gas-phase reaction SiH2Br2 → SiH2Br + Br | PBE0-D3(BJ) | Si-Br bond length to the leaving ligand in the reactant 2.205 Å | total Mayer-Wiberg bond order to the leaving ligand 0.95 | k_rel (relaxed force constant) of the bond undergoing dissociation 237 N/m | net Bader charge on the leaving group in the reactant -0.70 e | electronic dissociation energy to unrelaxed fragments 396 kJ mol⁻¹